Simulation summary

| compound | space group | case | method | remark | result |
|---|---|---|---|---|---|
| BaSrCoWO6 | F-43m | neutral O interstitial, 40-atom cell | OFR2 | not the ground state | average DOS within approximately ±0.4 eV of the Fermi level 0.075 states/eV per atom; DOS spin polarization near E<sub>F</sub> -83.05 %; total magnetic moment per cell 12 μB; largest on-site spin moment 2.620 μB |
| SrAgVTe<sub>3</sub> | P2<sub>1</sub>/m | neutral missing vanadium atom, 24-atom cell | HSE | - | average DOS within approximately ±0.4 eV of the Fermi level 0.344 states/eV per atom; DOS spin polarization near E<sub>F</sub> 24.05 %; total magnetic moment per cell 3.933 μB; largest on-site spin moment 2.211 μB |
| CaScPt<sub>2</sub>Al | I-4m2 | neutral Ca-on-Sc antisite defect, 45-atom cell | GGA-PBEsol | - | average DOS within approximately ±0.4 eV of the Fermi level 0.547 states/eV per atom |
| MgRh<sub>6</sub>SiAs<sub>3</sub> | P-6m2 | neutral missing As atom, 33-atom cell | HSE03 | - | average DOS within approximately ±0.4 eV of the Fermi level 0.374 states/eV per atom |
| ZrAg<sub>5</sub> | P4/mmm | Cd dopant on an Ag site (site 3 of 3), 1 in 20 | HSE | - | average DOS within approximately ±0.4 eV of the Fermi level 0.450 states/eV per atom |
| Ge<sub>2</sub>SiC | Pm | neutral missing C atom (site 1 of 3), 24-atom cell | HSE | - | average DOS within approximately ±0.4 eV of the Fermi level 0.120 states/eV per atom |
| V<sub>2</sub>Pt<sub>9</sub>Au | P4/mmm | Ni dopant on a Pt site (site 4 of 4), 1 in 18 | r²SCAN | doubtful | average DOS within approximately ±0.4 eV of the Fermi level 0.877 states/eV per atom; DOS spin polarization near E<sub>F</sub> 37.62 %; total magnetic moment per cell 2.85 μB; largest on-site spin moment 1.409 μB |
| Ti<sub>4</sub>Co<sub>7</sub>Ge<sub>6</sub> | Im-3m | Sb dopant on a Co site (6-fold site), 1 in 14 | DFT-LDA | - | average DOS within approximately ±0.4 eV of the Fermi level 1.049 states/eV per atom; DOS spin polarization near E<sub>F</sub> 0.21 %; total magnetic moment per cell 0.139 μB; largest on-site spin moment 0.008 μB |